Calculated properties

a free-standing (001) film of 4 cation layers cut from α-PbO2-type (Pbcn) SnO2, indexed on a 4.7 × 5.7 × 5.2 Å cell, bare / LDA on r2SCAN+rVV10 geometries (remark: not checked against measurements; it may have no barrier to the lower form; only metastable) / surface energy (mean of both faces) 1.8 J/m^2 / energy with the rutile-structured bulk (P42/mnm) taken as zero 786.1 meV per cation / magnitude of the vacuum-level offset between the two faces 0.16 eV
4H-carborundum, P–vacancy complex (P_Si–V_C), 4H polytype, charge 0, spin 1/2, on the quasi-cubic site of C and the quasi-cubic site of Si, about Cs symmetry, nucleus: P with 3 C at 1.85 to 1.86 Å, part of the defect, 3.13 Å from the atom with the most spin / PBEsol on HSE06 geometries (remark: the isotropic part lacks core polarization; in a test radical the isotropic part was over 25% off the all-electron value) / isotropic component of the phosphorus-31 hyperfine tensor -14.9 MHz / b(³¹P) (A∥ = a + 2b) -2.39 MHz
amorphous InGaZnO₄ quenched at 3 K/ps, O atom (bonded to 2 In and 1 Zn; 1.82 Å from the defect) at interstitial H (charge -1; as a hydroxyl; nearest metals In at 2.5 Å, In at 2.5 Å, In at 2.7 Å, Zn at 2.8 Å and Zn at 2.8 Å) / DFT-r2SCAN (remark: not checked against measurements; a learned potential made the glass; it may ionize in a larger cell; metals trap two of the electrons, and in HSE06 such forms are almost never as stable as charge +1; includes a lasting rearrangement of the glass; without the cell's charged background, about 0.2 eV higher per unit of positive charge; with the core hole its sign may differ) / ΔE_B(O 1s, initial state) with respect to the pristine-film O average -0.38 eV / O 1s binding energy shift in the initial-state approximation, relative to the same atom without the defect 0.37 eV
dissociative ionization of gaseous BCl(OH) by electron impact to give BCl + OH⁺ + 2 e⁻ / CCSD(T)//ωB97X-D3(BJ) (remark: not checked against measurements) / 0 K thermochemical threshold energy 17.40 eV
gaseous Zn(SiCl2CH3)(CH3) / ωB97X-D3(BJ) / permanent electric dipole moment (μ) 2.68 D
second transition state in the aqueous oxidation of the Ge-Si bond of Ge(SiH3)2(OH)-SiH3 (a cluster model of SiGe) by peracetic acid, 3 further explicit waters, etchant at 1 mol/L, multistep oxidation; at this point: Ge-O forms, Ge-Si breaks and O-O breaks / ωB97M-V/SMD//B3LYP-D4 / Wiberg index of the scissile Ge–Si bond to the leaving group 0.71 / central Ge atomic charge (IAO) 0.19 e / IAO charge on the leaving Si 0.71 e / Wiberg bond index of the forming Ge–O bond 0.14
amorphous In-Ga-O with In:Ga = 1:2, Ga atom (bonded to 6 O; 2.51 Å from the defect) at interstitial H (charge +1; as a hydroxyl; nearest metals Ga at 2.5 Å, Ga at 2.5 Å, Ga at 2.7 Å, Ga at 3.3 Å and Ga at 3.5 Å) / LAK on r2SCAN geometries (remark: such values missed their lab check; a learned potential made the glass) / NQCC C_Q for Ga-71 7.9 MHz
aqueous complexation of the [Ag(H₂O)₅]⁺ cation by the C₆H₄N₃⁻ anion to produce [Ag(C₆H₄N₃)(H₂O)] + 4 H₂O, ligand, in any protonation state: benzotriazole / LC-ωPBE-D3(BJ)/SMD//B3LYP-D4 with no outer waters (remark: the same calculation in ωB97M-V/SMD missed its lab check; the method's mean absolute error on like measurements is 8.8 log units; a structure keeps a stray imaginary mode) / base-10 logarithm of the binding constant K at 25 °C 13.1
bare (100) face of TiN, reaction Ru(dmbd)(CO)3 → Ru(dmbd)(CO)2* + CO* (Ru(dmbd)(CO)3 = tricarbonyl(2,3-dimethylbutadiene)ruthenium) at a full inhibitor layer of butanal (bound by butanal → C4H7O* + ½ H2; 5.6 per nm²), less one molecule per cell,, 1.78 nm² surface unit cell / r2SCAN+rVV10 (remark: not checked against measurements; a higher saddle may lie on the way; a spectator ligand has slipped on or left its metal; from a constrained structure, not a true saddle) / transition-state energy referenced to the reactants at infinite separation 1.40 eV / change in transition-state energy due to the inhibitor (inhibited − uninhibited, most favorable site on each) 2.39 eV
the gas-phase dissociative electron attachment e⁻ + ZrCl3(NEtMe) → ZrCl2(NEtMe) + Cl⁻ / B2GP-PLYP-D3(BJ)//ωB97X-D3(BJ) (remark: not checked against measurements) / 0 K thermochemical threshold energy 1.59 eV
Si₃N₄(0001) (β phase, starting termination 6.0 F/nm² and 6.0 NH/nm², then N → 3 F at 2.0 sites/nm²), removal of one surface atom as SiF4(g), surface unit cell of 1.50 nm² / rev-vdW-DF2//r2SCAN+rVV10 (remark: not checked against measurements; a rebuilt layer, which a real surface needn't reach; an upper bound) / energy of removal at the most favourable site found, using surface ligands where any are needed 3.47 eV
cation-codoped polar orthorhombic HfO₂ containing La (12.5% of cation sites) and Ta (12.5% of cation sites), zero external stress, random alloy modelled by one Hf₂₄La₄Ta₄O₆₄ SQS / DFT-PBEsol (remark: the polar phase is strongly distorted) / mean static relative permittivity at constant strain 32.4 / ε_11^S (static, a = long axis) 22.6 / ε_22^S (static) 33.1 / static dielectric constant parallel to the polarization axis c at constant strain 41.3